First-principles data

crystal; case; method; length of its O-Ge bond to the surface (before the kick) [Å]; length of its O-Si bond to the surface (before the kick) [Å]; mean Si-O bond length within the group (before the kick) [Å]; mean O-H bond length within the group (before the kick) [Å]; total Bader charge of the group (before the kick) [e]
H-terminated Si0.5Ge0.5(100)-(2×1), one H per dimer atom, with added O at 13.1 nm⁻²; recoil ejection of SiO2(OH)2 from the surface, kick along the outward normal to the group SiO2(OH)2 as a whole with ligands that it shared with its neighbours, which has 1 O-Ge and 1 O-Si bonds to the surface and whose Si lies 1.80 Å below the highest atom, 1.22 nm² cell at 0 K; r²SCAN; 1.81; 1.61; 1.62; 0.96; -1.42